[HSE06@PBE] PbZnO2 (P4mm), under uniaxial strain of +0.8% in the [110] direction: computed E_gap = 2.87 eV
[GGA-PBE] SnNiMn5Ge (Amm2): magnetic moment = 1.11 μB per atom